[r2SCAN meta-GGA] Cu2ZnO4 (I41/amd): logarithmic mean energy of the phonons that couple with 0.05 electrons per atom in r2SCAN = 32.0 meV